Computed values

cubic ZnS (F-43m) with In on 6.25% of the Zn sites (1.6×10²¹ cm⁻³) (periodic array of neutral dopants, at the undoped r2SCAN lattice, no spin-orbit coupling) was studied in LAK on r2SCAN geometries (remark: not checked against measurements), where its calculated band center of the majority-spin In s states within the gap relative to E_VBM equals 2.68 eV, its calculated bottom of the majority-spin indium s level in the gap above the valence band edge equals 2.47 eV, its calculated top of the majority-spin-channel In s defect band in the gap, referenced to the VBM equals 2.72 eV, its fractional occupation of the majority-spin In s level within the gap equals 100 % and its share on In of the majority-spin In s level in the gap equals 43 %.